First-principles data

HfO2 in Pca21, Sc on Hf's site, charge +1, spin 1, about C1 symmetry, nucleus: Hf with 7 O at 2.09 to 2.22 Å, 2.14 Å from the atom with the most spin
functional: HSE
remark: a lower, rearranged state exists; the electron may be partly the host's own
net spin on the atom (in its Voronoi cell): -0.013 electrons
net s spin on the atom (in its PAW sphere): -0.001 electrons
net p spin on the atom (in its PAW sphere): -0.001 electrons
net d spin on the atom (in its PAW sphere): -0.013 electrons